{"formula": "Cu_Mo in the first atomic plane of stepped Mo(321)", "xc": "rev-vdW-DF2", "remark": "this method missed its lab check on pure metals; run without spin, though it may be magnetic", "substitution energy (Cu taken from solid Cu, Mo returned to solid Mo) [eV]": -0.27, "segregation energy (from the like site 4.0 Å deep, negative if this site is favored) [eV]": -1.34}
{"formula": "Zn in place of one Ru atom 3.0 Å below the Ru(10-10) surface", "xc": "BEEF-vdW on rescaled rev-vdW-DF2 geometries", "remark": "the same calculation in rev-vdW-DF2 missed its lab check on pure metals", "substitution energy (Zn taken from solid Zn, Ru returned to solid Ru) [eV]": 0.53, "segregation energy (from the like site 4.6 Å deep, negative if this site is favored) [eV]": 0.09}
{"formula": "one I atom filling a single Al vacancy in the top atomic layer of the Al-terminated (110) facet of Al₃Ta", "case": "I does not stay on-site when relaxed", "xc": "rev-vdW-DF2", "remark": "this method missed its lab check on pure metals", "substitution energy (I taken from gaseous HI minus ½ H2, Al returned to solid Al) [eV]": -0.50, "segregation energy (from the like site 5.3 Å deep, negative if this site is favored) [eV]": -4.32}
{"formula": "single Zn_Al defect 2.3 Å beneath the Al-terminated (001) surface of θ-CuAl₂", "xc": "RPBE on rescaled rev-vdW-DF2 geometries", "remark": "the same calculation in rev-vdW-DF2 missed its lab check on pure metals; run without spin, though it may be magnetic", "substitution energy (Zn taken from solid Zn, Al returned to solid Al) [eV]": 0.24, "segregation energy (from the like site 4.7 Å deep, negative if this site is favored) [eV]": 0.00}
{"formula": "Ta-doped stepped Ir(211) (one dopant atom on the Ir site 0.7 Å below the surface)", "xc": "r2SCAN+rVV10 on rescaled rev-vdW-DF2 geometries", "remark": "the same calculation in rev-vdW-DF2 missed its lab check on pure metals", "substitution energy (Ta taken from solid Ta, Ir returned to solid Ir) [eV]": -2.33, "segregation energy (from the like site 4.6 Å deep, negative if this site is favored) [eV]": -0.20}
{"formula": "Mg in place of one Sc atom 0.2 Å below the Al/Sc-terminated Al3Sc(111) surface", "xc": "rev-vdW-DF2", "remark": "this method missed its lab check on pure metals", "substitution energy (Mg taken from solid Mg, Sc returned to solid Sc) [eV]": 1.32, "segregation energy (from the like site 4.9 Å deep, negative if this site is favored) [eV]": -0.84}
{"formula": "Zn substituting for one Si atom at a depth of 2.3 Å in Mo/Si-terminated tetragonal MoSi₂(110)", "xc": "r2SCAN+rVV10 on rescaled rev-vdW-DF2 geometries", "remark": "the same calculation in rev-vdW-DF2 missed its lab check on pure metals", "substitution energy (Zn taken from solid Zn, Si returned to solid Si) [eV]": 1.32, "segregation energy (from the like site 4.5 Å deep, negative if this site is favored) [eV]": 0.10}
{"formula": "W in place of one Ti atom 2.2 Å below the TiN(100) surface", "xc": "BEEF-vdW on rescaled rev-vdW-DF2 geometries", "remark": "the same calculation in rev-vdW-DF2 missed its lab check on pure metals", "substitution energy (W taken from solid W, Ti returned to solid Ti) [eV]": 3.40, "segregation energy (from the like site 4.2 Å deep, negative if this site is favored) [eV]": -0.16}
{"formula": "Al in place of one Si atom 3.0 Å below the Co/Si-terminated CoSi(100) surface", "xc": "rev-vdW-DF2", "remark": "this method missed its lab check on pure metals; the clean slab may be magnetic", "substitution energy (Al taken from solid Al, Si returned to solid Si) [eV]": 0.06}
{"formula": "one oxygen atom incorporated on the nickel sublattice of NiAl at 2.1 Å below the Al/Ni-terminated (110) face", "case": "O does not stay on-site when relaxed", "xc": "rev-vdW-DF2", "remark": "this method missed its lab check on pure metals; metastable, as the impurity lies lower away from the site", "substitution energy (O taken from gaseous H2O minus H2, Ni returned to ferromagnetic solid Ni) [eV]": 1.07, "segregation energy (from the like site 4.2 Å deep, negative if this site is favored) [eV]": -0.02}
{"formula": "single germanium atom substituted into the tungsten lattice 1.5 Å beneath the (100) face", "xc": "BEEF-vdW on rescaled rev-vdW-DF2 geometries", "remark": "the same calculation in rev-vdW-DF2 missed its lab check on pure metals", "substitution energy (Ge taken from solid Ge, W returned to solid W) [eV]": 1.21, "segregation energy (from the like site 4.6 Å deep, negative if this site is favored) [eV]": -0.37}
{"formula": "S in place of one Rh atom 0.7 Å below the stepped Rh(211) surface", "case": "S relaxes off the site", "xc": "BEEF-vdW on rescaled rev-vdW-DF2 geometries", "remark": "the same calculation in rev-vdW-DF2 missed its lab check on pure metals; metastable, as a structure with a displaced host atom lies over 1 eV lower", "substitution energy (S taken from gaseous H2S minus H2, Rh returned to solid Rh) [eV]": -0.74}
{"formula": "substitutional Hf on one Al site 2.8 Å below the Al-terminated RuAl(100) surface", "xc": "r2SCAN+rVV10 on rescaled rev-vdW-DF2 geometries", "remark": "the same calculation in rev-vdW-DF2 missed its lab check on pure metals", "substitution energy (Hf taken from solid Hf, Al returned to solid Al) [eV]": -0.29, "segregation energy (from the like site 5.8 Å deep, negative if this site is favored) [eV]": 0.18}
{"formula": "MnP-type RhSi(011) slab with one Zn-for-Si substitution 4.2 Å from its Si-terminated surface", "case": "lattice parameters b < a < c", "xc": "RPBE on rescaled rev-vdW-DF2 geometries", "remark": "the same calculation in rev-vdW-DF2 missed its lab check on pure metals", "substitution energy (Zn taken from solid Zn, Si returned to solid Si) [eV]": 1.51}
{"formula": "W in place of one Pd atom in the top plane of the Pd(111) surface", "xc": "r2SCAN+rVV10 on rescaled rev-vdW-DF2 geometries", "remark": "the same calculation in rev-vdW-DF2 missed its lab check on pure metals", "substitution energy (W taken from solid W, Pd returned to solid Pd) [eV]": -0.44, "segregation energy (from the like site 4.5 Å deep, negative if this site is favored) [eV]": 0.93}
{"formula": "substitutional Ge on one Si site 1.5 Å below the Si-terminated IrSi(011) surface", "case": "lattice parameters b < a < c", "xc": "RPBE on rescaled rev-vdW-DF2 geometries", "remark": "the same calculation in rev-vdW-DF2 missed its lab check on pure metals", "substitution energy (Ge taken from solid Ge, Si returned to solid Si) [eV]": 0.85, "segregation energy (from the like site 4.5 Å deep, negative if this site is favored) [eV]": 0.00}